Computed values

At the r2SCAN+rVV10 level, AbA/BcB/CaC/AbA/BcB/CaC/AbA-stacked 7-layer WSe₂ (sites lettered from the bottom, anions in capitals) (remark: not checked against measurements) shows a contribution of layer 4 from the bottom to the conduction band minimum of 10 %, a contribution of layer 5 from the bottom to the conduction band minimum of 3 %, a contribution of layer 6 from the bottom to the conduction band minimum of 1 % and a contribution of layer 7 from the bottom to the conduction band minimum of 0.00 %.